We ran revPBE0 on Cl substituting for I (site 3 of 3) in Ba4PI5 (P-1) (1 in 15) and found that its theoretical widest gap near the Fermi level is 3.240 eV and its theoretical gap between filled and empty levels is 3.240 eV.
When the (001) face of PbCuAsO<sub>4</sub> (P-1, No. 2) (15.0 Å thin film) is calculated with HLE16, the ionization potential is 8.07 eV.
When PbSbO<sub>2</sub>I (P2<sub>1</sub>/m, No. 11) is calculated with DFT-r2SCAN, the formation energy is -1.26 eV per atom.
We ran DFT-r2SCAN on IrAsTe (P2<sub>1</sub>3, No. 198) and found that its onset of strong absorption (10 per μm) is 1.950 eV, its reflectance at 589 nm is 48.54 %, its refractive index at 589 nm is 5.471, its extinction coefficient at 589 nm is 0.808, its refractive index at 193 nm is 1.646 and its extinction coefficient at 193 nm is 2.657.
When the (11-20) surface of Ti3TaGa2C2 (P3m1) (7.6 Å film) is calculated with DFT-PBEsol, the density of states within about 0.2 eV of the Fermi level is 0.669 states/eV per atom.
We ran DFT-HSE06 on Sc4In3AlN8 (R3m) and found that its theoretical widest gap near the Fermi level is 2.169 eV and its theoretical gap between filled and empty levels is 2.169 eV.
When the neutral lithium interstitial in CrMn<sub>2</sub>GeS<sub>6</sub> (R3, No. 146) (30-atom supercell, referenced to the pure elements) is calculated with DFT-PBEsol, the formation energy is -1.21 eV.
When silver incorporated on the gold sublattice (6-fold site) in Au<sub>5</sub>Pt<sub>5</sub>Ba<sub>2</sub> (Pmmm, No. 47) (1 out of 10) is calculated with DFT (LDA), the density of states within about 0.4 eV of the Fermi level is 0.453 states/eV per atom.
We ran DFT-r2SCAN on Zn<sub>2</sub>Hg<sub>3</sub>Cd<sub>2</sub>Te<sub>7</sub> (Cm, No. 8) and found that its lattice constant a is 7.874 Å, its lattice constant b is 4.545 Å and its lattice constant c is 26.25 Å.
When Hf<sub>4</sub>B<sub>3</sub>C (Pm-3m, No. 221) is calculated with v2-sregTM, the density of states within about 0.4 eV of the Fermi level is 0.454 states/eV per atom.
When the (010) face of In<sub>3</sub>PSb<sub>2</sub> (Cm, No. 8) (6.7 Å thin film) is calculated with DFT-PBEsol, the surface energy is 0.52 J/m².
We ran EV93 on the (010) face of NiRb<sub>2</sub>S<sub>2</sub> (Immm, No. 71) (10.7 Å thin film) (remark: doubtful: the gap is so narrow that the bands may be crossed or inverted) and found that its theoretical smallest direct gap is 0.145 eV.